Calculated properties

CaCoGa$_{2}$ (R$\bar{3}$m); r2SCAN meta-GGA; CIELAB lightness L*: 81; a* (CIELAB colour): 1; CIELAB yellow-blue coordinate b*: 9; CIELAB chroma C*: 9
LaAg$_{2}$Ga$_{2}$ (P4/nmm); r2SCAN meta-GGA; CIELAB lightness L*: 80; a* (CIELAB colour): -1; CIELAB yellow-blue coordinate b*: 10; CIELAB chroma C*: 10
Ti$_{2}$Fe$_{3}$Si (P6$_{3}$/mmc); r2SCAN meta-GGA; CIELAB lightness L*: 81; a* (CIELAB colour): -1; CIELAB yellow-blue coordinate b*: 4; CIELAB chroma C*: 4
ZrVRu$_{2}$ (Fm$\bar{3}$m); r2SCAN meta-GGA; CIELAB lightness L*: 82; a* (CIELAB colour): 0.00; CIELAB yellow-blue coordinate b*: -1; CIELAB chroma C*: 1
MgInGa6 (Pmm2); r2SCAN meta-GGA; CIELAB lightness L*: 92; a* (CIELAB colour): 0.00; CIELAB yellow-blue coordinate b*: 0.00; CIELAB chroma C*: 1
Mg$_{2}$CuZn (P4/mmm); r2SCAN meta-GGA; CIELAB lightness L*: 95; a* (CIELAB colour): 0.00; CIELAB yellow-blue coordinate b*: 2; CIELAB chroma C*: 2
LiPdH (P4/mmm); r2SCAN meta-GGA; CIELAB lightness L*: 67; a* (CIELAB colour): -6; CIELAB yellow-blue coordinate b*: -10; CIELAB chroma C*: 12
Ta$_{5}$NbMn$_{4}$ (P4/mmm); r2SCAN meta-GGA; CIELAB lightness L*: 80; a* (CIELAB colour): 0.00; CIELAB yellow-blue coordinate b*: -1; CIELAB chroma C*: 1
NbV$_{2}$Ru (Fm$\bar{3}$m); r2SCAN meta-GGA; CIELAB lightness L*: 85; a* (CIELAB colour): 0.00; CIELAB yellow-blue coordinate b*: -1; CIELAB chroma C*: 1
Mg$_{3}$Au$_{4}$Al$_{7}$ (C2/m); r2SCAN meta-GGA; CIELAB lightness L*: 86; a* (CIELAB colour): 0.00; CIELAB yellow-blue coordinate b*: -2; CIELAB chroma C*: 2
HfRhAu (I4mm); r2SCAN meta-GGA; CIELAB lightness L*: 70; a* (CIELAB colour): -1; CIELAB yellow-blue coordinate b*: -3; CIELAB chroma C*: 3
LaPtSi (I4$_{1}$md); r2SCAN meta-GGA; CIELAB lightness L*: 70; a* (CIELAB colour): 7; CIELAB yellow-blue coordinate b*: 7; CIELAB chroma C*: 10
La$_{4}$GeSiSe$_{2}$ (Imma); r2SCAN+rVV10; CIELAB lightness L*: 62; a* (CIELAB colour): 1; CIELAB yellow-blue coordinate b*: -3; CIELAB chroma C*: 3
La$_{2}$YAs$_{3}$ (I4/mmm); r2SCAN+rVV10; CIELAB lightness L*: 64; a* (CIELAB colour): 3; CIELAB yellow-blue coordinate b*: -2; CIELAB chroma C*: 3
Y$_{3}$Mg$_{3}$PtAl$_{2}$ (P$\bar{6}$2m); r2SCAN meta-GGA; CIELAB lightness L*: 83; a* (CIELAB colour): -6; CIELAB yellow-blue coordinate b*: 12; CIELAB chroma C*: 14
Sc$_{4}$AuCSb (Cmcm); r2SCAN meta-GGA; CIELAB lightness L*: 72; a* (CIELAB colour): -4; CIELAB yellow-blue coordinate b*: 1; CIELAB chroma C*: 4
Ca$_{2}$ScRh$_{5}$B$_{2}$ (P4/mbm); r2SCAN meta-GGA; CIELAB lightness L*: 76; a* (CIELAB colour): 3; CIELAB yellow-blue coordinate b*: 8; CIELAB chroma C*: 8
shandite-type Ni3Pb2Se2 (R-3m); r2SCAN meta-GGA; CIELAB lightness L*: 76; a* (CIELAB colour): -2; CIELAB yellow-blue coordinate b*: 0.00; CIELAB chroma C*: 2
Ca$_{2}$TaIr$_{4}$Ga$_{3}$ (P$\bar{4}$m2); r2SCAN meta-GGA; CIELAB lightness L*: 76; a* (CIELAB colour): 5; CIELAB yellow-blue coordinate b*: 6; CIELAB chroma C*: 8
Hf$_{2}$RhPt$_{5}$ (Pbam); r2SCAN meta-GGA; CIELAB lightness L*: 77; a* (CIELAB colour): 5; CIELAB yellow-blue coordinate b*: -4; CIELAB chroma C*: 6
CaAg$_{3}$Au$_{2}$ (C2/m); r2SCAN meta-GGA; CIELAB lightness L*: 89; a* (CIELAB colour): -1; CIELAB yellow-blue coordinate b*: 8; CIELAB chroma C*: 8
Sr$_{2}$Sn$_{3}$Bi$_{3}$ (P$\bar{6}$2m); r2SCAN+rVV10; CIELAB lightness L*: 81; a* (CIELAB colour): -3; CIELAB yellow-blue coordinate b*: -2; CIELAB chroma C*: 4
Y$_{3}$Cu$_{4}$Ge$_{2}$ (P$\bar{6}$2m); r2SCAN meta-GGA; CIELAB lightness L*: 74; a* (CIELAB colour): -1; CIELAB yellow-blue coordinate b*: -2; CIELAB chroma C*: 3
Y$_{3}$GaSi$_{3}$ (Imm2); r2SCAN meta-GGA; CIELAB lightness L*: 77; a* (CIELAB colour): -4; CIELAB yellow-blue coordinate b*: 6; CIELAB chroma C*: 7